Computed values

- IrPtAl₂ [#225], 1 + 1 superlattice: SCAN ΔEf -1.10 eV per atom
- BaInSnH [P3m1]: DFT (r2SCAN) volume 26.8 Å³/atom
- LaSc₃P₄ [#65]: DFT (r2SCAN) ΔEf -1.65 eV per atom
- Ti₂Co₄IrPt [#123], 1 + 1 superlattice: hybrid DFT (HSE06) computed bandgap 0.00 eV
- Ta₃W₃Au₂ [#148], 2 + 2 superlattice: PET-OMAD-S (machine-learned potential) G_VRH 65.33 GPa, Young's modulus E in the Hill approximation 179.2 GPa, isotropic Poisson ratio (VRH) 0.372, polycrystalline longitudinal sound velocity 4.143 km s⁻¹, vt (polycrystal) 1.872 km s⁻¹, θD from elastic constants 246.5 K
- PdCu₄Au₂ [#115]: DFT (PBEsol) density of states within about 0.4 eV of the Fermi energy 0.309 states/eV per atom
- PrSCl [P4/nmm]: hybrid DFT (HSE06) largest local spin magnetic moment μ_spin 1.905 μ_B
- MoAs2 [P63/mmc]: DFT (LDA) ΔEf -0.16 eV per atom